Calculated properties

r2SCAN gives monoclinic Ni2Zr2Hf3 [C2/c] a density ρ of 10.15 g cm⁻³, an E_hull (compound itself excluded from the hull) of 73 meV atom⁻¹, a cohesive energy of the solid of 5.91 eV/atom and a total DOS at the Fermi energy of 0.85 per eV per atom.
r²SCAN+rVV10 predicts that rock-salt praseodymium bismuthide has a density ρ of 8.38 g cm⁻³, an E_hull (compound itself excluded from the hull) of -239 meV atom⁻¹ and a total DOS at the Fermi energy of 0.12 per eV per atom.
r²SCAN+rVV10 predicts that tetragonal Sn2CdMgSb4 [I-4] has a density ρ of 5.21 g cm⁻³, an E_hull (compound itself excluded from the hull) of 14 meV atom⁻¹ and a cohesive energy of the solid of 2.78 eV/atom.
r2SCAN predicts that CuGaTeS [Cc] has a density ρ of 5.38 g cm⁻³, an E_hull (compound itself excluded from the hull) of 40 meV atom⁻¹ and a cohesive energy of the solid of 3.48 eV/atom.